- Ge in Fd-3m, perfect screw dislocation, Burgers vector 1/2⟨110⟩, line along ⟨110⟩, core structure: glide set, reconstructed with a double period, dipole array with cores 20 Å apart: dielectric-dependent r2SCAN hybrid on r2SCAN geometries (remark: the same calculation in HSE06 missed its lab check; an electronic state is unsure) HOMO position above bulk E_v, bulk bandgap 0.59 eV 0.16 eV, LUMO energy above the bulk valence-band edge, with a bulk bandgap of 0.59 eV 0.26 eV